orthorhombic Ag2Cd3Pd4 (Immm) by MS-PBEl → density of states within about 0.4 eV of the Fermi level 0.342 states/eV per atom
MgZr6N (P-1), Nb substituting for Zr (14-fold site), 1 in 18 by HSE03+SOC → density of states within about 0.4 eV of the Fermi level 0.736 states/eV per atom
trigonal Sb2ScY (P-3m1), Sb_{i}^{0} center, supercell size: 36 atoms by r2SCAN → density of states within about 0.4 eV of the Fermi level 0.243 states/eV per atom
monoclinic ordered W0.5Mo0.5S0.5Te1.5 (Pm), Br_{Te} center (site 3 of 6), site fraction 1/12 by rVV10 → density of states within about 0.4 eV of the Fermi level 0.363 states/eV per atom